compound  system  theory  remark  Zn 1s binding energy shift without final-state effects, relative to the Zn average in the defect-free film [eV]  ΔEB(Zn 1s, initial state) with respect to the same site in the defect-free cell [eV]
amorphous oxide with a metal composition of In:Ga:Zn = 3:1:1  Zn atom (bonded to 3 O and 1 H; to 4 O without the defect; 1.81 Å from the defect) at an O vacancy holding one H (charge -1; as H on metal; the missing O was bonded to 2 In and 2 Zn; nearest metals Zn at 1.8 Å, Zn at 1.9 Å, In at 2.1 Å, In at 2.6 Å and Zn at 3.7 Å)  DFT-r2SCAN  not checked against measurements; a learned potential made the glass; it may ionize in a larger cell; metals trap two of the electrons, and in HSE06 such forms are almost never as stable as charge +1; without the cell's charged background, about 0.2 eV higher per unit of positive charge; with the core hole its sign may differ  0.83  0.97
amorphous gallium zinc oxide with an atomic Ga:Zn ratio of 1:5  Zn atom (bonded to 4 O; 3.75 Å from the defect) at an O vacancy (charge 0; the missing O was bonded to 2 Ga and 1 Zn; nearest metals Ga at 1.3 Å, Ga at 1.5 Å, Zn at 2.6 Å, Zn at 3.1 Å and Zn at 3.1 Å)  DFT-r2SCAN  not checked against measurements; a learned potential made the glass; with the core hole its sign may differ  0.27  0.57
amorphous In-Ga-Zn oxide (In:Ga:Zn = 5:1:6)  Zn atom (bonded to 5 O; 3.63 Å from the defect) at an O vacancy holding one H (charge -1; as H on metal; the missing O was bonded to 1 In, 1 Ga and 2 Zn; nearest metals Ga at 1.5 Å, Zn at 1.9 Å, In at 2.0 Å, Zn at 2.7 Å and Zn at 2.8 Å)  DFT-r2SCAN  not checked against measurements; a learned potential made the glass; it may ionize in a larger cell; metals trap two of the electrons, and in HSE06 such forms are almost never as stable as charge +1; without the cell's charged background, about 0.2 eV higher per unit of positive charge; with the core hole its sign may differ  0.11  0.16
amorphous oxide with a metal composition of In:Ga:Zn = 1:1:2  Zn atom (bonded to 4 O; 3.90 Å from the defect) at an O vacancy holding one H (charge +1; as H on metal; the missing O was bonded to 2 Ga and 1 Zn; nearest metals Ga at 1.7 Å, Zn at 2.1 Å, Ga at 2.4 Å, Zn at 3.5 Å and Zn at 3.6 Å)  DFT-r2SCAN  not checked against measurements; a learned potential made the glass; without the cell's charged background, about 0.2 eV higher per unit of positive charge; with the core hole its sign may differ  -0.39  0.17
amorphous oxide with a metal composition of In:Ga:Zn = 1:3:2  Zn atom (bonded to 4 O; 2.78 Å from the defect) at interstitial H (charge +1; as a hydroxyl; nearest metals Zn at 2.3 Å, Ga at 2.3 Å, Zn at 2.8 Å, Ga at 2.9 Å and Ga at 3.0 Å)  DFT-r2SCAN  not checked against measurements; a learned potential made the glass; includes a lasting rearrangement of the glass; without the cell's charged background, about 0.2 eV higher per unit of positive charge; with the core hole its sign may differ  0.36  0.10
amorphous gallium zinc oxide with an atomic Ga:Zn ratio of 1:2  Zn atom (bonded to 3 O; to 4 O without the defect; 1.95 Å from the defect) at an O vacancy (charge 0; the missing O was bonded to 1 Ga and 3 Zn; nearest metals Zn at 1.4 Å, Ga at 1.7 Å, Zn at 1.9 Å, Zn at 2.4 Å and Zn at 3.4 Å)  DFT-r2SCAN  not checked against measurements; a learned potential made the glass; with the core hole its sign may differ  0.58  0.61
amorphous oxide with a metal composition of In:Ga:Zn = 1:4:1  Zn atom (bonded to 5 O; 3.51 Å from the defect) at an O vacancy holding one H (charge -1; as H on metal; the missing O was bonded to 2 Ga and 1 Zn; nearest metals Ga at 1.5 Å, Ga at 1.5 Å, Zn at 2.1 Å, Zn at 3.5 Å and Zn at 3.6 Å)  DFT-r2SCAN  not checked against measurements; a learned potential made the glass; metals trap two of the electrons, and in HSE06 such forms are almost never as stable as charge +1; without the cell's charged background, about 0.2 eV higher per unit of positive charge; with the core hole its sign may differ  0.10  -0.09
amorphous oxide with a metal composition of In:Ga:Zn = 2:1:2  Zn atom (bonded to 4 O and 1 H; to 4 O without the defect; 2.12 Å from the defect) at an O vacancy with one H 2.1 Å away (charge -1; as H on metal; the missing O was bonded to 3 In and 1 Zn; the metals nearest to the vacant site are Zn at 1.7 Å, In at 1.7 Å, In at 2.1 Å, In at 2.6 Å and Zn at 3.6 Å)  DFT-r2SCAN  not checked against measurements; a learned potential made the glass; it may ionize in a larger cell; metals trap two of the electrons, and in HSE06 such forms are almost never as stable as charge +1; without the cell's charged background, about 0.2 eV higher per unit of positive charge; with the core hole its sign may differ  -0.03  -0.07
amorphous gallium zinc oxide with an atomic Ga:Zn ratio of 2:1  Zn atom (bonded to 4 O; 2.63 Å from the defect) at an O vacancy with one H 4.1 Å away (charge -1; as H on metal; the missing O was bonded to 2 Ga and 1 Zn; the metals nearest to the vacant site are Zn at 1.3 Å, Ga at 1.4 Å, Ga at 2.5 Å, Ga at 3.3 Å and Ga at 3.7 Å)  DFT-r2SCAN  not checked against measurements; a learned potential made the glass; metals trap two of the electrons; includes a lasting rearrangement of the glass; without the cell's charged background, about 0.2 eV higher per unit of positive charge; with the core hole its sign may differ  0.04  0.08
amorphous oxide with a metal composition of In:Ga:Zn = 5:1:3  Zn atom (bonded to 4 O; 3.16 Å from the defect) at an O vacancy with one H 3.0 Å away (charge -1; as H on metal; the missing O was bonded to 1 Ga and 2 Zn; the metals nearest to the vacant site are Ga at 1.6 Å, Zn at 1.7 Å, Zn at 2.0 Å, Zn at 3.0 Å and Zn at 3.2 Å)  DFT-r2SCAN  not checked against measurements; a learned potential made the glass; it may ionize in a larger cell; metals trap two of the electrons, and in HSE06 such forms are almost never as stable as charge +1; without the cell's charged background, about 0.2 eV higher per unit of positive charge; with the core hole its sign may differ  0.35  -0.06
amorphous indium zinc oxide with an atomic In:Zn ratio of 1:5  Zn atom (bonded to 3 O; to 4 O without the defect; 1.90 Å from the defect) at an O vacancy (charge 0; the missing O was bonded to 1 In and 3 Zn; nearest metals Zn at 1.7 Å, Zn at 1.9 Å, Zn at 2.0 Å, In at 2.6 Å and Zn at 3.1 Å)  DFT-r2SCAN  not checked against measurements; a learned potential made the glass; it may ionize in a larger cell; with the core hole its sign may differ  0.56  0.33
amorphous indium zinc oxide with an atomic In:Zn ratio of 1:3  Zn atom (bonded to 4 O; 3.03 Å from the defect) at an O vacancy holding one H (charge -1; as H on metal; the missing O was bonded to 1 In and 3 Zn; nearest metals Zn at 1.9 Å, Zn at 2.1 Å, Zn at 2.1 Å, In at 2.2 Å and Zn at 3.1 Å)  DFT-r2SCAN  not checked against measurements; a learned potential made the glass; it may ionize in a larger cell; metals trap two of the electrons, and in HSE06 such forms are almost never as stable as charge +1; without the cell's charged background, about 0.2 eV higher per unit of positive charge; with the core hole its sign may differ  0.36  0.27
amorphous gallium zinc oxide with an atomic Ga:Zn ratio of 5:1  Zn atom (bonded to 4 O; 3.80 Å from the defect) at an O vacancy holding one H (charge -1; as H on metal; the missing O was bonded to 3 Ga; nearest metals Ga at 1.8 Å, Ga at 1.8 Å, Ga at 2.5 Å, Ga at 3.4 Å and Ga at 3.7 Å)  DFT-r2SCAN  not checked against measurements; a learned potential made the glass; metals trap two of the electrons; without the cell's charged background, about 0.2 eV higher per unit of positive charge; with the core hole its sign may differ  0.19  -0.19
amorphous In-Ga-Zn oxide (In:Ga:Zn = 2:3:1)  Zn atom (bonded to 5 O; 3.78 Å from the defect) at an O vacancy (charge 0; the missing O was bonded to 1 In and 2 Ga; nearest metals Ga at 1.6 Å, In at 1.7 Å, Ga at 2.2 Å, Zn at 2.9 Å and In at 3.1 Å)  DFT-r2SCAN  not checked against measurements; a learned potential made the glass; with the core hole its sign may differ  -0.28  -0.04
amorphous oxide with a metal composition of In:Ga:Zn = 1:2:1  Zn atom (bonded to 4 O; 2.51 Å from the defect) at interstitial H (charge +1; as a hydroxyl; nearest metals Ga at 2.5 Å, Zn at 2.5 Å, Zn at 2.6 Å, In at 2.8 Å and Ga at 3.0 Å)  DFT-r2SCAN  not checked against measurements; a learned potential made the glass; without the cell's charged background, about 0.2 eV higher per unit of positive charge; with the core hole its sign may differ  0.14  0.07
amorphous In-Zn oxide (In:Zn = 1:2)  Zn atom (bonded to 5 O; to 4 O without the defect; 2.62 Å from the defect) at interstitial H (charge -1; as a hydroxyl; nearest metals Zn at 2.2 Å, Zn at 2.5 Å, Zn at 2.6 Å, In at 2.8 Å and In at 2.9 Å)  DFT-r2SCAN  not checked against measurements; a learned potential made the glass; it may ionize in a larger cell; metals trap two of the electrons, and in HSE06 such forms are almost never as stable as charge +1; without the cell's charged background, about 0.2 eV higher per unit of positive charge; with the core hole its sign may differ  -0.20  -0.25